Computed values

Calculations on trigonal ScTiMo2C4 (space group P-3m1) with DFT-r2SCAN yield a volume per atom of 10.6 Å³ per atom. With DFT-PBEsol, we obtain for rhombohedral KScTe2 (space group R-3m) a calculated minimum direct band gap of 1.25 eV. With DFT-PBEsol, we obtain for tetragonal KNb2O5 (space group I4_1/amd) a volume per atom of 12.3 Å³ per atom. Calculations on LuSBr (space group Pbcn) with r2SCAN+D4 yield a formation energy per atom of -2.22 eV atom⁻¹. Calculations on tetragonal BaAuIn3 (space group I4mm) with r2SCAN+rVV10 yield a volume per atom of 27.3 Å³ per atom. Calculations on LaAgSb2 (space group P4/nmm) with DFT-r2SCAN yield a volume per atom of 26.9 Å³ per atom. With r2SCAN with independent particles and HSE06's gap, at 589 nm, we obtain for orthorhombic caesium triborate (space group P2_12_12_1) (gap: HSE06, wavelength: 589, thickness: 500) a real part of the refractive index at 589 nm (provided the direct gap exceeds the photon energy) of 1.58 and a Δn at 589 nm (for hν < direct Eg) of 0.039. Calculations on TaNiSi (space group P-62m) with DFT-r2SCAN yield a calculated band gap of 0.00 eV. With r2SCAN+rVV10, we obtain for monoclinic silver(I) tellurite (space group P2_1/c) a formation energy per atom of -0.67 eV atom⁻¹. With DFT (LDA), we obtain for monoclinic Rb2KSiS3Cl (space group Cm) a volume per atom of 26.7 Å³ per atom. Calculations on ZnGeTe5 (space group I-4) with r2SCAN+rVV10 yield a formation energy per atom of -0.15 eV atom⁻¹. Experimentally, LiH (rock-salt, Fm-3m) has a density of 0.77 g/cm³. Calculations on hexagonal lithium hydride (space group P6_3/mmc) with DFT-r2SCAN yield a ρ of 0.70 g/cm^3 and an E_compound − E_competing phases of 23 meV atom⁻¹. Calculations on orthorhombic Th2BeAlSi2 (space group Imm2) with DFT-PBEsol yield a ρph(300 K) along the most conductive axis of 16.19 micro-ohm cm, a ρ_max/ρ_min over crystal directions of 1.50, an electron-phonon resistivity at 77 K in the Ziman approximation of 2.45 micro-ohm cm, a phonon-limited TCR at 300 K of 0.39 % per K, an electron mean free time in the Drude model at 300 K of 17.8 fs and a plasma frequency (PBEsol) of 3.84 eV. Calculations on WOCl4 (space group I4) with r2SCAN+D4 yield an E_compound − E_competing phases of -35 meV atom⁻¹. With DFT-r2SCAN, we obtain for hexagonal Re2Os4AlB5 (space group P-6m2) a formation energy per atom of -0.23 eV atom⁻¹. Calculations on tetragonal Cs2NiO2 (space group I4/mmm) with DFT-HSE06 yield a calculated band gap of 4.19 eV.